Calculated properties

gas-phase ligand exchange MgCp2 + Al(CH3)3 → Mg(CH3)Cp + Al(CH3)2Cp
functional: PW6B95-D3(BJ) on a saddle from the learned potential OrbMol-v2
remark: not checked against measurements; DFT didn't confirm this saddle
TS electronic energy relative to the isolated reactants (singlet surface, step 1 of 2): -29.2 kJ mol⁻¹

NbI5 + Al(C2H5)3 → Nb(C2H5)I4 + Al(C2H5)2I (gas-phase ligand exchange)
functional: r²SCAN-D4 on a saddle from the learned potential OrbMol-v2
remark: not checked against measurements; DFT didn't confirm this saddle
TS electronic energy relative to the isolated reactants (singlet surface, step 2 of 2): -53.8 kJ mol⁻¹

gas-phase silylation Ta((CH3)3CN)(N(CH3)2)3 + SiHCl3 → Ta((CH3)3CN)(N(CH3)2)2(SiCl3) + HN(CH3)2
functional: PBE0-D3(BJ) on a saddle from the learned potential OrbMol-v2
remark: not checked against measurements; DFT didn't confirm this saddle
TS electronic energy relative to the isolated reactants (singlet surface, step 2 of 2): 28.6 kJ mol⁻¹

vapor-phase conversion of RuCl2(CO)2 into RuHCl2I(CO)2 via HI oxidative addition
functional: PBE0-D3(BJ) on a saddle from the learned potential OrbMol-v2
remark: not checked against measurements; DFT didn't confirm this saddle
TS electronic energy relative to the isolated reactants (singlet surface, step 2 of 2): 37.6 kJ mol⁻¹

SiCl(CH2CH3)(CH3)2 + Zn(C2H5)2 → SiCl(CH2CH3)2(CH3) + Zn(C2H5)(CH3) (gas-phase ligand exchange)
functional: PBE0-D3(BJ) on a saddle from the learned potential OrbMol-v2
remark: not checked against measurements; DFT didn't confirm this saddle
electronic energy change from the separated reactants to the transition structure on the singlet potential energy surface: 158.5 kJ mol⁻¹

gas-phase ligand exchange TiCpCl3 + AlH3 → TiHCl3 + AlH2Cp
functional: ωB97M-V on a saddle from the learned potential OrbMol-v2
remark: not checked against measurements; DFT didn't confirm this saddle
TS electronic energy relative to the isolated reactants (singlet surface, step 2 of 2): 8.4 kJ mol⁻¹

gas-phase protolysis Ti(N(CH3)2)2Cl2 + N2H4 → Ti(N(CH3)2)2(NH2NH)Cl + HCl
functional: r²SCAN-D4 on a saddle from the learned potential OrbMol-v2
remark: not checked against measurements; DFT didn't confirm this saddle
TS electronic energy relative to the isolated reactants (singlet surface, step 2 of 2): 14.7 kJ mol⁻¹